gas-phase reaction V(vinyl)4 → V(vinyl)3 + vinyl by PBE0-D3(BJ) -> d_reactant(V-C), leaving ligand 1.998 angstrom, total WMBO to the leaving ligand 0.86, inverse compliance constant of the breaking bond 217 N/m, QTAIM charge of the leaving ligand in the reactant -0.44 e, bond snapping energy (electronic, unrelaxed fragments) 287 kJ mol⁻¹
gas-phase electron-impact dissociative ionization e + CH2=NH → H⁺ + H2CN + 2e, parent molecule: methanimine by PBE0-D3(BJ)//ωB97X-D3(BJ) -> thermochemical reaction threshold ΔE(0 K) 17.21 eV